DFT results

Formula, Symmetry, Method, E_f [eV atom⁻¹]
InGa3As2Sb2, Pm, SevenNet-0 (machine-learned potential), -0.2